Simulation summary

hexagonal SV (P-6m2) by LDA -> average DOS within approximately ±0.4 eV of the Fermi level 0.714 states/eV per atom
orthorhombic Ta7W5 (Cmmm), Ti_W (next to 7 Ta and 7 W), 1 of 10 replaced by r2SCAN -> average DOS within approximately ±0.4 eV of the Fermi level 0.894 states/eV per atom
BaPdSi (P213), Ge substituting for Si, 1 in 8 by rev-vdW-DF2 -> average DOS within approximately ±0.4 eV of the Fermi level 0.351 states/eV per atom
tetragonal CoHfPt2 (P4/mmm), Au_Pt, Au doping level: 6.25% by r2SCAN -> average DOS within approximately ±0.4 eV of the Fermi level 0.370 states/eV per atom, spin polarisation near the Fermi level -63.96 %, net magnetic moment of the simulation cell (spin only) 6.464 μ_B, maximum local spin moment 1.154 μ_B
triclinic Ni5Sb2 (P-1), Sn_Sb (10-fold site), 1 of 8 replaced by r2SCAN -> average DOS within approximately ±0.4 eV of the Fermi level 0.718 states/eV per atom
hexagonal Ga3RuZr2 (P63/mmc), neutral Ru_Zr, 36-site supercell by PBEsol -> average DOS within approximately ±0.4 eV of the Fermi level 0.609 states/eV per atom
monoclinic C3Si4Sn3 (Cm), neutral C_Si (next to 4 Si), 30-site supercell by N12 -> average DOS within approximately ±0.4 eV of the Fermi level 0.230 states/eV per atom
Hf2Ti3Si4 (P21/c), Al substituting for Si (next to 3 Hf, 1 Si and 5 Ti), 6.25% Al by r2SCAN -> average DOS within approximately ±0.4 eV of the Fermi level 0.591 states/eV per atom